Computed values

[r2SCAN+rVV10] C9H12ClN (space group P-1, triclinic): incompressibility = 12 GPa
[r2SCAN+rVV10] CH2ClHgN5 (space group P2_1/c, monoclinic): incompressibility = 39 GPa